Crystal, Symmetry, Case, Functional, Result
Sn2GeO6, "Pnma, No. 62", -, r2SCAN+rVV10, V/N 12 Å³/atom
MoNi3As3, "Amm2, No. 38", -, r2SCAN+rVV10, heat of formation -0.3 eV atom⁻¹
MnTh2N4, "I4/mmm, No. 139", -, r2SCAN, bulk modulus B 227 GPa
BiPa2S6, "C2/m, No. 12", (100) surface, r2SCAN+rVV10, ionization potential (IP) 4.9 eV
Lu2CuFeO5, P-6m2, -, r2SCAN+U, energy lowering from the most stable collinear to a spiral spin structure 10.3 meV per magnetic atom; twist rate of the spin spiral 724 ° per nm
Sc2ZrNbN5, "P-1, No. 2", treated as non-magnetic, r2SCAN, heat of formation -1.7 eV atom⁻¹
Ti3SiO6, "Cmcm, No. 63", -, r2SCAN+U, "calculated smallest direct band-gap energy E_g,dir 0.60 eV"
Co3Pd5, "Cmmm, No. 65", -, r2SCAN, V/N 14 Å³/atom